Simulation summary

Compound; Symmetry; Case; Method; Result
Sc2TaC2; C2/c; -; r2SCAN meta-GGA; volume 15 Å³/atom
Ga2Cu3Pd4; #164; -; PET-OMat-S (machine-learned potential); "stiffness matrix element C44 37.85 GPa; νH 0.378; longitudinal acoustic velocity (polycrystalline average) 4.477 km s⁻¹; polycrystalline shear wave velocity 1.982 km s⁻¹; Debye temperature ΘD from the average sound velocity 276.8 K"
PtSTe; #6; point defect Bi_Te (site 1 of 4), on 1 of 8 sublattice sites; r2SCAN+D3(BJ); energy of substitution 0.0 eV
CuPt6Sb; #123; point defect Zn_Pt (next to 4 Cu and 8 Pt), on 1 of 24 sublattice sites; SevenNet-l3i5 (machine-learned potential); energy of substitution -1.1 eV
Mn2Ge; P63/mmc; As substituting for Ge, 8.33% As; DFT (PBEsol); "lattice constant a 4.105 Å; length of lattice vector c 4.974 Å; average distance from the impurity site to the 11 nearest atoms 2.548 Å; per-atom volume change ΔV/V0 -0.270 %"
SrSnO3 (strontium tin oxide); #63; point defect Pb_Sn, on 1 of 6 sublattice sites; SevenNet-l3i5+D3(BJ) (machine-learned potential); energy of substitution 2.5 eV
Bi2Ag2RbCs3; #6; point defect K_Cs (site 1 of 3), 16.7% K-doped; r2SCAN meta-GGA; "computed widest DOS gap near the Fermi level EF 1.131 eV; computed gap between the highest occupied and lowest unoccupied levels 1.131 eV"
In3Tl3Au6Ba2; #6; -; TM; computed Eg 0.0 eV